Calculations on the uranium germanide UGe3 (#221) with r2SCAN yield a density of states within about 0.2 eV of the Fermi level of 0.840 states/eV per atom and a mean Fermi velocity of 3.401 10⁵ m/s. Calculations on Ti2AgAl3 intermetallic (#156) with HSE06 yield a density of states within about 0.2 eV of the Fermi level of 0.463 states/eV per atom. With HISS, we obtain for the (10-10) surface of IrGa2 (P-62m) (18.4 Å film) a density of states within about 0.2 eV of the Fermi level of 0.260 states/eV per atom. With BEEF-vdW, we obtain for YbNiAl intermetallic (#189) a density of states within about 0.2 eV of the Fermi level of 0.538 states/eV per atom.